{"compound": "ZnMgGe2O6", "space_group": "R3, #146", "system": "under biaxial strain of +1.5% in the (0001) plane", "method": "rigid-ion Morse (force field)", "volume [Å³ per atom]": 10.0}
{"compound": "lithium manganese arsenate", "space_group": "Pnma, #62", "system": "[001] axis strained uniaxially by +1%", "method": "PBE", "remark": "not the ground state", "longest distance from As to its first shell of neighbours [Å]": 1.733, "mean transverse strain [%]": -0.235}
{"compound": "NiPdSi", "space_group": "P3m1, #156", "system": "[1-100] axis strained uniaxially by +1%", "method": "SevenNet-l3i5 (machine-learned potential)", "energy relative to the unstrained cell [meV/atom]": 0.224, "uniaxial stress, positive in tension [GPa]": 0.505}
{"compound": "C40 molybdenum disilicide", "system": "under biaxial strain of +3.6% in the (0001) plane", "method": "PBE", "lowest optical phonon at the zone centre (negative if imaginary) [cm⁻¹]": 183.7}
{"compound": "Cs2SiCl2F4", "space_group": "I4/mmm", "system": "+0.5% biaxial strain in the (110) plane", "method": "PBEsol", "mean electron effective mass [electron masses]": 0.50}
{"compound": "PdFe3B2", "space_group": "Fmm2, #42", "method": "PBEsol", "volume [Å³ per atom]": 9.5}
{"compound": "HfSiC2", "space_group": "P3m1, #156", "system": "under biaxial strain of -3% in the (0001) plane", "method": "PBE", "volume [Å³ per atom]": 12.6}
{"compound": "LuTeF", "space_group": "R-3m, #166", "method": "SevenNet-l3i5 (machine-learned potential)", "elastic constant C44 [GPa]": 15.33, "Poisson's ratio (Hill average)": 0.329, "longitudinal speed of sound in a polycrystal [km/s]": 3.374, "transverse speed of sound in a polycrystal [km/s]": 1.702, "elastic Debye temperature [K]": 198.3}
{"compound": "Ti2SnPbO6", "space_group": "P4/mmm, #123", "system": "lattice fixed to that of PbSnZr2O6", "method": "revPBE", "remark": "doubtful", "mean electron effective mass [electron masses]": 0.78}
{"compound": "Cu3Ti-type SnCu3", "system": "under biaxial strain of +1.2% in the (001) plane", "method": "r2SCAN+rVV10", "density of states within about 0.2 eV of the Fermi level [states/eV per atom]": 0.248, "energy relative to the unstrained cell [meV/atom]": 1.839, "mean in-plane stress, positive in tension [GPa]": 1.678}
{"compound": "Al2PAs", "space_group": "P3m1, #156", "system": "under biaxial strain of +1.2% in the (0001) plane", "method": "PBE", "strain normal to the (0001) plane [%]": -0.540}
{"compound": "Ga2Al2NP3", "space_group": "R3m, #160", "system": "6 GPa", "method": "PBEsol", "change in volume [%]": -5.532}